First-principles data

When Mg on Si's site next to Si on C's site in 4H-SiC in P63mc (4H polytype, charge +1, spin 1/2, on the hexagonal site of Si and the quasi-cubic site of C, about Cs symmetry, nucleus: Si with 4 C at 1.88 to 1.89 Å, 5.0 Å from the atom with the most spin, mean of 2 alike) is calculated with HSE06 (remark: this charge is never the stable one), the net spin within the atom's Voronoi cell is 0.013 electrons, the l = 0 projected spin population in the atom's PAW sphere is 0.002 electrons, the integrated p spin density inside the atomic PAW sphere is 0.006 electrons and the d-orbital spin population in the atom's PAW sphere is 0.003 electrons.